Computed values

Q: What does transition-state theory on r²SCAN+rVV10 give for the reaction In-O-H* + ZnEt2 → In-O-ZnEt* + C2H6 (next cycle's ligand exchange; following O-H* + InMe3 → O-InMe2* + CH4 and then O-InMe2* + H2O → O-InMe(OH)* + CH4 and then O-InMe(OH)* + H2O → O-In(OH)2* + CH4; the grafted In is bonded to one O and one OH of the surface) on α-cristobalite SiO2(101) with 4.9 single silanols per nm² (1.63 nm² cell) (remark: this method missed its lab check on barriers; the starting surface has a lower form)?
A: The log10 of the rate constant of crossing the barrier in s⁻¹ (from the adsorbed state, 300 °C) is 6.5 and the log10 of the rate constant of crossing the barrier in s⁻¹ (from the adsorbed state, 400 °C) is 7.3.

Task: estimate the PBEsol on HSE06 geometries result for the complex formed by Zn-site Ag and Zn-site Al in B4 zinc oxide (charge +1, spin 1/2, about C1 symmetry, nucleus: O with 3 Zn at 1.97 to 1.99 Å and 1 Ag at 2.12 Å, 2.12 Å from the atom with the most spin).
Answer: isotropic ¹⁷O hyperfine coupling a -28.1 MHz, axial ¹⁷O hyperfine coupling b (A∥ = a + 2b) -31.4 MHz, quadrupole coupling eQVzz/h of ¹⁷O -3.06 MHz and net spin on the atom (in its Voronoi cell) 0.198 electrons

Task: estimate the harmonic transition-state theory on r²SCAN+rVV10//rev-vdW-DF2 result for the reaction CCHCO* → CHC* + CO* on Ir(100) (remark: the same calculation in rev-vdW-DF2 missed its lab check on barriers).
Answer: log10 of the forward rate constant in s⁻¹ (200 °C) 11.3, log10 of the forward rate constant in s⁻¹ (300 °C) 11.6, log10 of the forward rate constant in s⁻¹ (400 °C) 11.9 and log10 of the backward rate constant in s⁻¹ (300 °C, per site at unit coverages) -1.8

Q: What does ωB97M-V//ωB97X-D3(BJ) give for the gas-phase dissociation SbCl2(NHtBu)⁺ → SbCl2⁺ + NHtBu (remark: not checked against measurements; the ion is at best metastable)?
A: The dissociation energy at 0 K is 2.64 eV.